Simulation summary

| Crystal | Case | Theory | Remark | Electronic energy of the triplet state with respect to the singlet state [eV] |
|---|---|---|---|---|
| gaseous Re(OH)4⁺ | singlet, cation of: tetrahydroxorhenium | B2GP-PLYP-D3(BJ)//ωB97X-D3(BJ) | - | 0.37 |
| gaseous RuHCl3 | name: trichlorohydridoruthenium | PBE0-D3(BJ)//ωB97X-D3(BJ) | a ground state's spin is unsure | -0.02 |
| gaseous HfMe3⁻ | singlet, anion of: trimethylhafnium | ωB97M-V//ωB97X-D3(BJ) | - | 0.63 |
| gaseous Si(SiH3)2 | name: bis(silyl)silicon | PBE0-D3(BJ)//ωB97X-D3(BJ) | - | 0.25 |
| gaseous MoCl4Br⁺ | singlet, cation of: bromotetrachloromolybdenum | PBE0-D3(BJ)//ωB97X-D3(BJ) | - | 0.55 |
| gaseous Ta(NEtMe)3 | name: tris(ethylmethylamido)tantalum | PBE0-D3(BJ)//ωB97X-D3(BJ) | - | 0.06 |
| gaseous HfCp2F⁻ | singlet, anion of: bis(cyclopentadienyl)fluorohafnium | PBE0-D3(BJ)//ωB97X-D3(BJ) | - | 0.29 |